DFT results

orthorhombic CaKHF2 (Pnma)
functional: HSE06
dominant Raman peak frequency from the HSE06 hybrid functional: 671 cm-1
HSE06-calculated scattering efficiency S of the strongest Raman band above 50 cm⁻¹: 3.6 10⁻⁹ per cm and steradian
HSE06 Raman efficiency summed over all non-longitudinal modes above 50 cm⁻¹: 13.1 10⁻⁹ per cm and steradian
area of the dominant Raman line normalised to that of the whole spectrum, from the HSE06 hybrid functional: 28 %
maximum phonon frequency ω_max at Γ (HSE06, no NAC): 1219 cm-1

monoclinic LiCuO2 (lithium copper oxide) (C2/m)
functional: HSE06
dominant Raman peak frequency from the HSE06 hybrid functional: 653 cm-1
HSE06-calculated scattering efficiency S of the strongest Raman band above 50 cm⁻¹: 2228.6 10⁻⁹ per cm and steradian
HSE06 Raman efficiency summed over all non-longitudinal modes above 50 cm⁻¹: 3342.4 10⁻⁹ per cm and steradian
area of the dominant Raman line normalised to that of the whole spectrum, from the HSE06 hybrid functional: 67 %
maximum phonon frequency ω_max at Γ (HSE06, no NAC): 696 cm-1